At the HSE06 level, MgB2SeS3 (Cm) (+0.75% biaxial strain in the (100) plane) shows an a-axis length of 9.780 Å, a cell parameter along the b axis of 5.304 Å, a c-axis length of 6.911 Å, a calculated density of 2.835 g/cm3, a mean distance to the closest neighbouring atom of 2.035 Å and a smallest first-neighbour distance of magnesium of 2.553 Å.
According to r2SCAN, BiBaO2I (I4mm) has an a-axis length of 4.136 Å, a c-axis length of 14.47 Å, a calculated density of 6.777 g/cm3 and a mean distance to the closest neighbouring atom of 2.611 Å.
At the r2SCAN level, Sc3YO8 (Cm) shows an a-axis length of 12.86 Å, a cell parameter along the b axis of 3.461 Å, a c-axis length of 6.621 Å, a calculated density of 4.370 g/cm3, a mean distance to the closest neighbouring atom of 1.902 Å and an interaxial angle β in the conventional cell of 114.8 °.
At the r2SCAN level, GeSi2 (I41/amd) (+2.4% (001) biaxial strain) shows an a-axis length of 3.990 Å, a c-axis length of 16.22 Å, a calculated density of 3.313 g/cm3, a mean distance to the closest neighbouring atom of 2.398 Å, a smallest first-neighbour distance of silicon of 2.386 Å and a maximum distance from Si to its first-shell neighbors of 2.422 Å.
According to r2SCAN+rVV10, Ta3S2 (I4/mmm) has an a-axis length of 3.310 Å, a c-axis length of 15.79 Å, a calculated density of 11.65 g/cm3 and a mean distance to the closest neighbouring atom of 2.576 Å.
At the r2SCAN level, ZnPdZrHf (P4mm) shows an a-axis length of 3.353 Å, a c-axis length of 6.486 Å, a calculated density of 10.06 g/cm3 and a mean distance to the closest neighbouring atom of 2.825 Å.
According to HSE06, AlInCu2Se3S (P1) has an a-axis length of 5.663 Å, a cell parameter along the b axis of 5.657 Å, a c-axis length of 6.877 Å, a calculated density of 4.962 g/cm3 and a mean distance to the closest neighbouring atom of 2.364 Å.
According to r2SCAN, Y2CN2O2 (P63/mmc) has an a-axis length of 3.707 Å, a c-axis length of 16.37 Å, a calculated density of 4.259 g/cm3 and a mean distance to the closest neighbouring atom of 1.797 Å.
At the r2SCAN level, AgCs5O2Te (P4/mmm) shows an a-axis length of 5.969 Å, a c-axis length of 9.908 Å, a calculated density of 4.384 g/cm3, a mean distance to the closest neighbouring atom of 2.773 Å and an average nearest-neighbor distance around Cs (CN = 2) of 2.989 Å.
According to r2SCAN, Ga2La3 (I4/mmm) (-1.5% (001) biaxial strain) has an a-axis length of 3.801 Å, a c-axis length of 19.51 Å, a calculated density of 6.553 g/cm3, a mean distance to the closest neighbouring atom of 3.211 Å, a smallest first-neighbour distance of lanthanum of 3.185 Å and a maximum distance from La to its first-shell neighbors of 4.163 Å.
At the PBEsol level, PrRhSi (P4/nmm) shows an a-axis length of 4.035 Å, a c-axis length of 7.001 Å, a calculated density of 7.921 g/cm3 and a mean distance to the closest neighbouring atom of 2.627 Å.
According to r2SCAN, LiInSSe (I212121) (+3% uniaxial strain along [100]) has an a-axis length of 5.958 Å, a cell parameter along the b axis of 5.863 Å, a c-axis length of 11.32 Å, a calculated density of 3.911 g/cm3, a mean distance to the closest neighbouring atom of 2.495 Å and a smallest first-neighbour distance of selenium of 2.562 Å.
According to r2SCAN+D3(BJ), ScSb3Se6 (R3m) has an a-axis length of 3.979 Å, a c-axis length of 57.63 Å, a calculated density of 5.574 g/cm3 and a mean distance to the closest neighbouring atom of 2.770 Å.
According to r2SCAN, Hf2GeN (P63/mmc) (-2.4% (0001) biaxial strain) has an a-axis length of 3.167 Å, a c-axis length of 13.67 Å, a calculated density of 12.41 g/cm3, a mean distance to the closest neighbouring atom of 2.378 Å, a smallest first-neighbour distance of hafnium of 2.234 Å and a maximum distance from Hf to its first-shell neighbors of 2.234 Å.
According to r2SCAN, Cd4SeTe3 (P-4m2) has an a-axis length of 4.572 Å, a c-axis length of 12.85 Å, a calculated density of 5.637 g/cm3 and a mean distance to the closest neighbouring atom of 2.778 Å.
According to r2SCAN, Nb4Au (Fmmm) has an a-axis length of 3.450 Å, a cell parameter along the b axis of 4.405 Å, a c-axis length of 23.41 Å, a calculated density of 10.62 g/cm3, a mean distance to the closest neighbouring atom of 2.798 Å and an average nearest-neighbor distance around Nb (CN = 14) of 3.044 Å.
At the r2SCAN level, Ni4PdCo (P3m1) shows an a-axis length of 2.540 Å, a c-axis length of 12.29 Å, a calculated density of 9.674 g/cm3, a mean distance to the closest neighbouring atom of 2.461 Å, a smallest first-neighbour distance of palladium of 2.540 Å and a maximum distance from Pd to its first-shell neighbors of 2.655 Å.
At the PBEsol level, AgScO2 (P63/mmc) (+1% (0001) biaxial strain) shows an a-axis length of 3.221 Å, a c-axis length of 12.23 Å, a calculated density of 5.584 g/cm3, a mean distance to the closest neighbouring atom of 2.069 Å, a smallest first-neighbour distance of oxygen of 2.055 Å and a maximum distance from O to its first-shell neighbors of 2.113 Å.
At the PBEsol level, InBa3O (Pm-3m) shows an a-axis length of 5.417 Å, a calculated density of 5.671 g/cm3 and a mean distance to the closest neighbouring atom of 2.933 Å.
According to r2SCAN, BiLa3Sc4O12 (P1) (-1% (001) biaxial strain) has an a-axis length of 5.686 Å, a cell parameter along the b axis of 5.690 Å, a c-axis length of 10.02 Å, a calculated density of 6.239 g/cm3, a mean distance to the closest neighbouring atom of 2.129 Å and a smallest first-neighbour distance of oxygen of 2.027 Å.
According to r2SCAN, ZrCa6Se8 (Fm-3m) (-2.4% (111) biaxial strain) has an a-axis length of 11.66 Å, a calculated density of 4.042 g/cm3, a mean distance to the closest neighbouring atom of 2.823 Å, a smallest first-neighbour distance of zirconium of 2.727 Å, a maximum distance from Zr to its first-shell neighbors of 2.727 Å and an ε_⊥ (normal to the (111) plane) of 1.702 %.
At the PBEsol level, CdSr2O3 (Imm2) (+2.4% (001) biaxial strain) shows an a-axis length of 3.641 Å, a cell parameter along the b axis of 15.08 Å, a c-axis length of 3.496 Å, a calculated density of 5.806 g/cm3, a mean distance to the closest neighbouring atom of 2.401 Å and a smallest first-neighbour distance of cadmium of 2.400 Å.
At the HSE06 level, MgPbS2 (R-3m) shows an a-axis length of 3.925 Å, a c-axis length of 19.74 Å, a calculated density of 5.591 g/cm3 and a mean distance to the closest neighbouring atom of 2.735 Å.
According to r2SCAN, InCuPd2 (P4/mmm) has an a-axis length of 4.056 Å, a c-axis length of 3.707 Å, a calculated density of 10.65 g/cm3 and a mean distance to the closest neighbouring atom of 2.747 Å.